Computed values

hydroxylated monoclinic ZrO2(-111), with 4.5 bridging OH per nm², surface Zr atom (bonded to 7 O and H; 1.2 Å below the adsorbate-free surface's top heavy atom) beside intact adsorbed SiH2(NHtBu)2, coverage 0.75 per nm² by HSE06 ΔSCF on r2SCAN+rVV10 geometries (remark: its lab check passed, but had no case like this; its calibration, in a metal, may not carry over; a bond of the surface opens; less sure for a transition metal in a compound) => binding energy Eb of the zirconium 3d5/2 level with respect to the vacuum level of the surface without adsorbates (calibrated to one measured line) 186.47 eV